Calculated properties

formula & space group & system & functional & remark & distance between Ar and its nearest neighbor Ge in the +2 charge state [Å] \\
\hline
alpha-quartz GeO2 & P3121 & interstitial Ar & r²SCAN & the guest may have taken a host atom's site & 2.83 \\